{"formula": "cubic PdSe2", "sg": "Pa-3", "case": "sodium replacing palladium (NaPd), 1 out of 8", "xc": "r2SCAN+SOC", "substitution energy [eV]": -1.09}
{"formula": "orthorhombic CdSnPSb", "sg": "I2_12_12_1", "case": "indium replacing tin (InSn), 1 out of 8", "xc": "LDA", "remark": "doubtful: it includes the strain energy of another functional's geometry", "substitution energy [eV]": -0.02}
{"formula": "tetragonal AgIn5", "sg": "P4/mmm", "case": "cadmium replacing indium (CdIn) (site 3 of 3), 1 out of 20", "xc": "MACE-MPA-0 (machine-learned potential)", "substitution energy [eV]": 0.01}
{"formula": "monoclinic ScIn3Ga4N8", "sg": "Pm", "case": "arsenic replacing nitrogen (AsN) (site 8 of 8), 1 out of 16", "xc": "LDA", "remark": "doubtful: it includes the strain energy of another functional's geometry", "substitution energy [eV]": 2.24}
{"formula": "rhombohedral BaPdZn2", "sg": "R3m", "case": "gallium replacing zinc (GaZn) (site 2 of 2), 1 out of 16", "xc": "HSE06", "substitution energy [eV]": -0.28}
{"formula": "rhombohedral La2Rh3Zn", "sg": "R-3m", "case": "indium replacing zinc (InZn), 1 out of 4", "xc": "PBEsol", "substitution energy [eV]": 0.09}
{"formula": "Pd4AuCu3", "sg": "P4/mmm", "case": "Ni substituting for Cu (site 2 of 3), 1 in 12", "xc": "r²SCAN", "substitution energy [eV]": 0.36}
{"formula": "fergusonite LaNbO4", "case": "iridium replacing niobium (IrNb), 1 out of 4", "xc": "vdW-DF-cx", "remark": "doubtful: it includes the strain energy of another functional's geometry", "substitution energy [eV]": 8.75}
{"formula": "Ta5B2Si", "sg": "Fmmm", "case": "Ge substituting for Si, 1 in 4", "xc": "MACE-MPA-0 (machine-learned potential)", "substitution energy [eV]": 0.77}
{"formula": "cubic FeSi", "sg": "Pm-3m", "case": "nickel replacing iron (NiFe), 1 out of 16", "xc": "rMS-RPBEl", "remark": "doubtful: it includes the strain energy of another functional's geometry", "substitution energy [eV]": 0.94}
{"formula": "trigonal MoSi5C6", "sg": "P3m1", "case": "antimony replacing silicon (SbSi) (site 4 of 5), 1 out of 20", "xc": "HSE06", "substitution energy [eV]": 3.93}
{"formula": "cubic HfZr3P4", "sg": "Pm-3m", "case": "arsenic replacing phosphorus (AsP) (next to 2 Hf and 4 Zr), 1 out of 16", "xc": "PBEsol", "substitution energy [eV]": 0.57}
{"formula": "GaP", "case": "tungsten replacing gallium (WGa), 1 out of 16", "xc": "SevenNet-0 (machine-learned potential)", "substitution energy [eV]": 1.97}
{"formula": "MgBi4O8", "sg": "P-1", "case": "F substituting for O (next to 3 Bi), 1 in 16", "xc": "HSE06", "remark": "doubtful: it includes the strain energy of another functional's geometry", "substitution energy [eV]": -1.67}
{"formula": "β′-MoO3", "sg": "P2_1/c", "case": "cobalt replacing molybdenum (CoMo) (site 1 of 2), 1 out of 8", "xc": "HSE06", "remark": "doubtful: it includes the strain energy of another functional's geometry", "substitution energy [eV]": 8.80}
{"formula": "rhombohedral Sc8Bi3AsTe4", "sg": "R-3m", "case": "chlorine replacing tellurium (ClTe) (site 1 of 2), 1 out of 8", "xc": "PET-MAD-S 1.6 (machine-learned potential)", "substitution energy [eV]": -0.26}
{"formula": "tetragonal Y8Ge5Te", "sg": "I-4", "case": "bismuth replacing germanium (BiGe) (site 1 of 2), 1 out of 10", "xc": "PBEsol", "substitution energy [eV]": 0.36}
{"formula": "orthorhombic BaHOI", "sg": "Pnma", "case": "calcium replacing barium (CaBa), 1 out of 8", "xc": "SOGGA", "remark": "doubtful: it includes the strain energy of another functional's geometry", "substitution energy [eV]": 0.34}
{"formula": "tetragonal CoSn2", "sg": "I4/mcm", "case": "gallium replacing cobalt (GaCo), 1 out of 8", "xc": "PET-OMat-S (machine-learned potential)", "substitution energy [eV]": 0.68}
{"formula": "trigonal HfNiCuIn", "sg": "P-3m1", "case": "tantalum replacing hafnium (TaHf), 1 out of 8", "xc": "r2SCAN+SOC", "remark": "doubtful: it includes the strain energy of another functional's geometry", "substitution energy [eV]": 1.14}
{"formula": "monoclinic Ga5Al3P5As3", "sg": "Pm", "case": "oxygen replacing phosphorus (OP) (site 5 of 5), 1 out of 10", "xc": "PBEsol", "substitution energy [eV]": -1.22}
{"formula": "PdCoO2 delafossite", "case": "iron replacing palladium (FePd), 1 out of 7", "xc": "PBEsol", "substitution energy [eV]": 0.03}
{"formula": "SrAl2Se4", "sg": "Cccm", "case": "Ge substituting for Al, 1 in 16", "xc": "optPBE-vdW", "remark": "doubtful: it includes the strain energy of another functional's geometry", "substitution energy [eV]": 2.51}
{"formula": "orthorhombic Zn8S5Se3", "sg": "Pmm2", "case": "lithium replacing zinc (LiZn) (site 4 of 5), 1 out of 16", "xc": "PET-OMat-S+D3(BJ) (machine-learned potential)", "substitution energy [eV]": -0.27}
{"formula": "tetragonal MnGa5", "sg": "I4/mcm", "case": "germanium replacing gallium (GeGa) (9-fold site), 1 out of 20", "xc": "r²SCAN", "substitution energy [eV]": 0.17}
{"formula": "tetragonal Ti5Cu3", "sg": "P4/mmm", "case": "niobium replacing titanium (NbTi) (site 2 of 3), 1 out of 20", "xc": "PBEsol", "substitution energy [eV]": 0.43}
{"formula": "Mo5RuPtAl", "sg": "Pmm2", "case": "Ni substituting for Pt, 1 in 4", "xc": "HSE06", "substitution energy [eV]": 0.93}
{"formula": "stibioclaudetite (SbAsO3)", "sg": "P2_1/c", "case": "zinc replacing antimony (ZnSb), 1 out of 8", "xc": "rVV10", "substitution energy [eV]": 1.92}
{"formula": "Heusler MnCo2Ge", "case": "nickel replacing manganese (NiMn), 1 out of 8", "xc": "r2SCAN+rVV10", "substitution energy [eV]": 0.76}
{"formula": "trigonal ZrNb2WN4", "sg": "P3m1", "case": "tantalum replacing niobium (TaNb) (site 1 of 2), 1 out of 8", "xc": "r2SCAN+SOC", "remark": "doubtful: it includes the strain energy of another functional's geometry", "substitution energy [eV]": 0.09}
{"formula": "cubic CuBC4N4", "sg": "P-43m", "case": "aluminum replacing nitrogen (AlN), 1 out of 16", "xc": "MS0", "remark": "doubtful: it includes the strain energy of another functional's geometry", "substitution energy [eV]": 4.24}
{"formula": "monoclinic RhCoCuAl3", "sg": "C2", "case": "nickel replacing rhodium (NiRh), 1 out of 4", "xc": "PBEsol", "substitution energy [eV]": 0.76}